Q: What does rVV10 give for a neutral vacant selenium site (site 3 of 5) in W4Se5Te3 in P1 (supercell of 24 atoms)?
A: The computed widest DOS gap near the Fermi level E_F is 0.403 eV and the computed E_LUMO − E_HOMO is 0.403 eV.

Q: What does r²SCAN+D3(BJ)-ATM give for Na5LiC6(010) in Imm2 (6.1 Å thick)?
A: The surface energy γ is 0.5 J/m2.

Task: estimate the DFT (r2SCAN) result for a germanium dopant on an aluminum site in NaAlSi in P4/nmm (1 in every 8 substituted).
Answer: average DOS within approximately ±0.4 eV of the Fermi level 0.121 states/eV per atom

Task: estimate the HSE06@PBE result for a neutral Se-on-Te antisite in a sheet of Al2TeSe (36-atom cell) (remark: doubtful).
Answer: E_vac − E_VBM 5.8 eV

Task: estimate the LAK result for Pb3Se2Te(001) in Immm (19.8 Å thick).
Answer: E_vac − E_VBM 4.6 eV

Q: What does PET-OMat-S (machine-learned potential) give for Tl2VCS in P-6m2?
A: The Hill-averaged shear modulus G_H is 25.08 GPa, the Hill-averaged Young's modulus is 66.26 GPa, the elastic stiffness c11 is 116.4 GPa, the elastic stiffness c12 is 65.52 GPa, the elastic stiffness c13 is 19.24 GPa and the elastic stiffness c33 is 119.7 GPa.

Q: What does DFT (LDA) give for CuInHfO4 in Imma?
A: The electron band mass is 0.58 m0.

Q: What does DFT-PBE give for Bi substituting for Cd in Lu2CdS4 in I41/amd (1 in 4)?
A: The unit-cell parameter a is 7.926 Å, the unit-cell parameter c is 11.15 Å, the doped-site bond distance d_avg, averaged over the 4 nearest neighbours is 2.705 Å and the relative variation of the volume per atom is 2.099 %.

Q: What does SevenNet-0 (machine-learned potential) give for N substituting for O (next to 3 Mg and 3 Zn) in MgZnO2 in C2/m (1 in 16)?
A: The energy of substitution is 4.2 eV.

Task: estimate the DFT-PBEsol result for Ca2OsH6 in Fm-3m.
Answer: formation enthalpy -0.7 eV/atom

Task: estimate the DFT (LDA) result for a (10-10)-cut slab of La (approximately 10 Å thick, with Y on the outermost La sites).
Answer: workfunction 3.5 eV

Q: What does DFT-PBE give for Ni2GeSi(100) in P21 (9.2 Å thick) (remark: doubtful: it includes the strain energy of another functional's geometry)?
A: The surface energy γ is 0.6 J/m2.

Q: What does PET-OMAD-S (machine-learned potential) give for Al substituting for Ga in In3GaN4 in P3m1 (1 in 4)?
A: The energy of substitution is -1.6 eV.

Q: What does PET-OMat-S (machine-learned potential) give for a neutral Te-on-In antisite (next to 1 In, 2 Se and 1 Te) in In2Ga2S2TeSe in P31m (24-atom cell, from the pure elements) (remark: doubtful: it includes the strain energy of another functional's geometry)?
A: The defect formation energy is 2.0 eV.

Task: estimate the DFT-PBE result for La2H5 in I41/amd.
Answer: average DOS within approximately ±0.4 eV of the Fermi level 0.190 states/eV per atom

Task: estimate the MACE-MPA-0 (machine-learned potential) result for PtPdGe2(100) in Pmn21 (3.7 Å thick).
Answer: surface energy γ 0.8 J/m2

Task: estimate the DFT-PBEsol result for the (100) surface of InGaS2 in Pmn21 (7.5 Å film).
Answer: CBM depth below vacuum 4.5 eV

Task: estimate the DFT (LDA) result for MnFeTe2 in P-4m2.
Answer: formation enthalpy 0.0 eV/atom

Task: estimate the PBE+D3(BJ) result for a 2D form of VPt2Se6 in C2/m (1 layer thick) (remark: doubtful: the cell's symmetry or starting geometry may have kept it from a lower structure).
Answer: energy of cleavage 0.7 J/m2

Task: estimate the DFT-PBE result for antifluorite Na2Te.
Answer: unit-cell parameter a 7.321 Å
In the lab, it shows a = 7.31 Å (fluorite, X-ray diffraction).

Q: What does DFT (LDA) give for a 2D form of In4Te2SeS in Pm (number of layers: 2)?
A: The electron band mass is 0.16 m0.

Task: estimate the DFT-PBE result for Ga3AlAs2Bi2 in Pm.
Answer: formation enthalpy -0.1 eV/atom

Task: estimate the SCAN result for CuInSnGeO6 in R3 (remark: doubtful: it includes the strain energy of another functional's geometry).
Answer: formation enthalpy -1.6 eV/atom

Task: estimate the MACE-MPA-0 (machine-learned potential) result for a neutral O vacancy in CaSeO4 in I41/a (24-atom cell, from the pure elements).
Answer: defect formation energy 1.0 eV